Calculated properties

perovskite SrZrO3 ((110) film at -2% biaxial strain, space group Pnma, pseudocubic axes a ≤ b, single domain at 0 K and fixed strain) was studied in GGA-PBEsol (remark: not checked against measurements), where its smallest eigenvalue of the static dielectric tensor equals 28.1, its intermediate principal static relative permittivity equals 30.2 and its ε_static (largest eigenvalue) equals 36.1.

Within a collision-limit estimate on ωB97M-V//PBE0-D3(BJ), the gas-phase reaction Hf(NMe2)2(OH)2 → Hf(NMe2)2(OH) + OH (remark: not checked against measurements) is found to have a log10(k∞,max/s⁻¹) at 200 °C of -43.3, a log10(k∞,max/s⁻¹) at 300 °C of -32.8 and a log10(k∞,max/s⁻¹) at 400 °C of -25.4.

Within HSE, molecular N2 trapped interstitially in an amorphous In/Ga/Zn oxide, In:Ga:Zn = 3:1:2 (mean over sites beside voids, Fermi level at the conduction band minimum, against N2 gas) (remark: a learned potential made the glass; not checked against measurements; without dispersion) is found to have a formation energy in charge state 0 of 1.42 eV.

Within r2SCAN + T-matrix and Boltzmann transport, a substitutional sulfur impurity at the arsenic site in ZB InAs (charge +1, no free-carrier scattering, 1e20 defects/cm³) (remark: this method missed its lab check on dopants that give free carriers; the host's gap nearly or wholly closes in this functional) is found to have an average mass-only phonon-defect scattering rate at 0.5 THz of 0.0085 ns⁻¹, an average mass-only phonon-defect scattering rate at 1 THz of 0.19 ns⁻¹, an average mass-only phonon-defect scattering rate at 1.5 THz of 2.4 ns⁻¹ and an average mass-only phonon-defect scattering rate at 2 THz of 3.6 ns⁻¹.

Within ωB97M-V//ωB97X-D3(BJ), the gas-phase dissociation GaMe3(AsH3)⁻ → GaMe3⁻ + AsH3 (remark: not checked against measurements; the ion is at best metastable; a dipole-bound anion wouldn't show in this basis) is found to have an energy change on dissociation at 0 K of 0.33 eV.

A Zn atom (bonded to 4 O; 3.35 Å from the defect) at an O vacancy holding two H (charge +2; as one H on metal and a hydroxyl; the missing O was bonded to 4 In; nearest metals In at 2.3 Å, In at 2.3 Å, In at 2.3 Å, In at 2.6 Å and Ga at 3.6 Å) in underdense amorphous InGaZnO4 of density 5.53 g/cm³ was studied in r²SCAN (remark: such values missed their lab check; a learned potential made the glass), where its ⁶⁷Zn quadrupole coupling C_Q (eQV_zz/h) equals 24.2 MHz and its electric field gradient asymmetry parameter equals 0.28.

Within LAK on r2SCAN geometries, an O atom (bonded to 1 In, 1 Ga and 2 Zn; 3.09 Å from the defect) at an O vacancy (charge 0; the missing O was bonded to 1 Ga and 2 Zn; nearest metals Ga at 1.5 Å, Zn at 1.6 Å, Zn at 2.0 Å, Zn at 3.5 Å and Zn at 3.6 Å) in amorphous In-Ga-Zn-O (In:Ga:Zn = 1:1:2) (remark: such values missed their lab check; a learned potential made the glass) is found to have a C_Q(¹⁷O) of -2.75 MHz.

Within a collision-limit estimate on PBE0-D3(BJ), the gas-phase reaction GaH2I → GaH2 + I (remark: not checked against measurements) is found to have a log10(k∞,max/s⁻¹) at 200 °C of -18.8, a log10(k∞,max/s⁻¹) at 300 °C of -12.8 and a log10(k∞,max/s⁻¹) at 400 °C of -8.5.